Simulation summary

- Cd5HgSe2Te4 (P3m1): r²SCAN frequency of the lowest Γ-point optical mode (negative values denote imaginary frequencies) 17.00 cm⁻¹, Tr(κL)/3 at 300 K 1.687 W/m·K, κph(300 K) perpendicular to the c axis 1.865 W/m·K, mean phonon thermal conductivity κph at 300 K, excluding phonon-isotope scattering 1.699 W/m·K